Simulation summary

| Compound | Symmetry | System | Method | Calculated E_gap [eV] |
|---|---|---|---|---|
| MoWSSe3 | Pmc2_1 | free-standing 2D crystal, 2-layer slab | r²SCAN | 1.4 |
| Cu5Ag | P4/mmm | - | r²SCAN | 0.0 |
| Ni5Pt4(110) slab | C2/m | 13.3 Å slab | HSE06 | 0.0 |
| In4S2Se3Te | Pm | - | r2SCAN+D3(BJ) | 0.3 |